compound, symmetry, case, functional, remark, result
AgInOS, P3m1, P = 1 GPa, revPBE, -, electronic density of states near the Fermi level (within about 0.2 eV) 0.417 states/eV per atom; avg. Fermi velocity vF 2.790 10⁵ m/s
RuNiSi4, P4/mmm, +3% biaxial strain in the (110) plane, TPSS, -, electronic density of states near the Fermi level (within about 0.2 eV) 0.359 states/eV per atom
vanadium aluminum carbide MAX phase, P63/mmc, "ε_[0001] = +3%, uniaxial", PBEsol, -, electronic density of states near the Fermi level (within about 0.2 eV) 0.564 states/eV per atom; elastic strain energy 9.429 meV atom⁻¹; uniaxial stress (tension positive) 8.390 GPa
AlCu, P-1, "ε = +2% along [001], all other strain components zero", LDA, -, electronic density of states near the Fermi level (within about 0.2 eV) 0.221 states/eV per atom
AgIn, P4/mmm, (001) in-plane biaxial strain of +2.4%, PBE, -, electronic density of states near the Fermi level (within about 0.2 eV) 0.373 states/eV per atom; avg. Fermi velocity vF 11.65 10⁵ m/s; average of the two in-plane principal stresses (tension taken as positive) 1.219 GPa
L12 TiPd3, Pm-3m, -, r2SCAN, doubtful, electronic density of states near the Fermi level (within about 0.2 eV) 0.305 states/eV per atom
MnCoPtNi, Pmm2, -, PBE, -, electronic density of states near the Fermi level (within about 0.2 eV) 0.964 states/eV per atom; avg. Fermi velocity vF 2.575 10⁵ m/s; spin polarization P close to the Fermi level -23.35 %; largest local magnetic moment (spin contribution) 3.158 Bohr magnetons
MnBi2P2I2, R-3m, (0001) in-plane biaxial strain of -1.5%, PBE, doubtful, electronic density of states near the Fermi level (within about 0.2 eV) 0.144 states/eV per atom; spin polarization P close to the Fermi level 1.79 %